Calculated properties

[SevenNet-0 (machine-learned potential)] LaNiO2 (space group P4/mmm), -2% biaxial strain in the (100) plane: energy relative to the unstrained cell = 8.475 meV/atom, mean in-plane stress, positive in tension = -5.204 GPa
[r²SCAN] Ir2 Rh1 Ta3 Zr6 (space group Cmmm, #65), +2.25% equibiaxial strain in (100), other strain components zero (remark: without LO-TO splitting): top optical phonon = 202 cm⁻¹
[MACE-MPA-0 (machine-learned potential)] Ba3OS2 (space group P-3m1), +1.6% uniaxial strain along [1-100]: volume = 29.6 Å³ per atom
[PBEsol] MgCd2ZnSe4 (space group Pm), at 1 GPa (remark: doubtful): static permittivity = 9.4
[PET-OMat-S+D3(BJ) (machine-learned potential)] Au1 Cl1 S2 (space group C222₁, #20), same cell size and shape as AuS₂Br: lowest optical phonon at the zone centre (negative if imaginary) = 47.74 cm⁻¹
[MACE-MPA-0 (machine-learned potential)] Cs1 In1 O4 Rb1 Tl1 (space group P2/m, #10): transverse speed of sound in a polycrystal = 2.095 km/s, elastic Debye temperature = 268.3 K
[AK13] Al1 Ba1 Ga1 O4 (space group Cc, #9): hole mass (harmonic mean over directions) = 1.933 m_e
[PBEsol] Ag1 Cu5 (space group P4/mmm, #123), P = 10 GPa: lowest optical phonon at the zone centre (negative if imaginary) = 93.17 cm⁻¹
[r²SCAN] Ca1 Se3 Sn2 (space group Immm, #71) (remark: doubtful): mean electronic relative permittivity = 15.82, long-wavelength refractive index (mean over directions) = 3.977
[Stillinger-Weber (force field)] Cd3 Se2 Te1 (space group Imm2, #44): volume = 29.7 Å³ per atom
[r²SCAN] Hg3BeSeTe3 (space group Pmm2) (remark: without LO-TO splitting): top optical phonon = 437 cm⁻¹
[rigid-ion Morse (force field)] Mg7 O8 Sr1 (space group P3m1, #156) (remark: without LO-TO splitting): top optical phonon = 651 cm⁻¹
[PET-OMAD-S (machine-learned potential)] magnesium sulfate (space group I4₁/amd, #141): elastic constant C44 = 55.86 GPa, Poisson's ratio (Hill average) = 0.278, longitudinal speed of sound in a polycrystal = 6.994 km/s, transverse speed of sound in a polycrystal = 3.880 km/s, elastic Debye temperature = 593.5 K
[r2SCAN+SOC] Cu2 Hg1 Pb1 Te4 (space group I4̄2m, #121) (remark: doubtful: it includes the strain energy of another functional's geometry): energy of formation = -0.16 eV per atom
[MS-B86bl] Ge6SiO8 (space group F-43m): energy of formation = -1.35 eV per atom
[MACE-MPA-0 (machine-learned potential)] ordered Ge₀.₂₅Sn₀.₆₂₅Si₀.₁₂₅ (space group Cmm2, #35): energy of formation = 0.16 eV per atom